Computed values

Q: What does r2SCAN meta-GGA give for Al3 Ca2 Si1 (space group R-3m)?
A: The net spin moment is 0.0 μB/atom.

Q: What does r2SCAN meta-GGA give for the (130) surface of CeSiO (space group Cmcm) (remark: on (130), N next to Ce, H to Ce and Si)?
A: The energy barrier for dissociating gaseous NH3 on the surface (r²SCAN) is 0.01 eV, the r²SCAN barrier height ΔE‡ for dissociating adsorbed NH3 is 0.87 eV, the energy of the NH3 dissociation transition state with the r2SCAN functional is 0.01 eV and the r2SCAN energy of NH3 fragments coadsorbed on neighboring sites is -0.85 eV.

Q: What does r2SCAN meta-GGA give for a Cu3 Sb1 Te4(112) slab (space group I-42m)?
A: The E_surf is 0.3 J m-2.

Q: What does r2SCAN meta-GGA give for Cr1 O7 Sb1 Y2 (space group Imma)?
A: The volumetric mass density is 5.82 g cm⁻³, the formation energy with respect to competing phases is -9 meV per atom and the E_coh is 6.01 eV/atom.

Q: What does r2SCAN meta-GGA give for the (100) surface of LaCuW2O8 (space group P-1)?
A: The r²SCAN adsorption energy E_ads of molecularly adsorbed H2 is -0.22 eV.

Task: estimate the r2SCAN meta-GGA result for CdZnGe2As4 (space group I-4).
Answer: theoretical band gap E_g 0.3 eV

Q: What does r2SCAN+rVV10 give for the (10-10) surface of Hg4CdS5 (space group P3m1)?
A: The E_surf is 0.4 J m-2.

Task: estimate the r2SCAN meta-GGA result for PrCo2P2 (space group I4/mmm).
Answer: shear modulus G 66 GPa and E-modulus 167 GPa